Simulation summary

Task: estimate the HSEsol result for monoclinic Al₃₁Sn₁₆BiTe₁₆ (P2, monoclinic).
Answer: calculated electronic band gap Eg with SOC included 1.09 eV, D_calc 4.34 g/cm³ and formation energy with respect to competing phases 88 meV per atom

Task: estimate the r²SCANh result for tetragonal Ag₁₆Ga₈AlB₇O₃₂ (I4̄, tetragonal).
Answer: calculated electronic band gap Eg with SOC included 1.75 eV, D_calc 6.61 g/cm³ and formation energy with respect to competing phases 73 meV per atom

Q: What does HSE06 give for orthorhombic HgSn₇S₈ (Pmc2₁, orthorhombic)?
A: The calculated electronic band gap Eg with SOC included is 1.31 eV.

Task: estimate the HSEsol result for triclinic Mg₇Be₁₅In₂Te₂₄ (P1, triclinic).
Answer: calculated electronic band gap Eg with SOC included 1.16 eV, D_calc 4.84 g/cm³ and formation energy with respect to competing phases 75 meV per atom

Q: What does HSEsol give for In18GeSb6S35 (Pm)?
A: The calculated electronic band gap Eg with SOC included is 0.51 eV, the D_calc is 4.76 g/cm³ and the formation energy with respect to competing phases is 78 meV per atom.

Q: What does HSEsol give for triclinic Mg₁₁GaSe₈S₄ (P1, triclinic)?
A: The calculated electronic band gap Eg with SOC included is 1.56 eV and the formation energy with respect to competing phases is 92 meV per atom.

Q: What does HSE06 give for monoclinic LiBiO₃ (C2/m, monoclinic)?
A: The calculated electronic band gap Eg with SOC included is 2.78 eV and the formation energy with respect to competing phases is 35 meV per atom.
In the lab, LiBiO3 (Pccn) shows an optical gap of 1.63 eV (diffuse reflectance).

Task: estimate the HSE06 result for tetragonal Cs₈Mg₃₂Sb₃As₂₁ (P4mm, tetragonal).
Answer: calculated electronic band gap Eg with SOC included 1.67 eV